Computed values

Zn at the Σ27(115)[1-10] STGB in fcc Cu, most stable site, one solute atom per 1.00 nm²
functional: r2SCAN meta-GGA
shortest Zn-Cu distance from the solute: 2.54 Å
Bader charge of the Zn solute: 0.27 e
Voronoi volume of the Zn solute: 12.8 Å³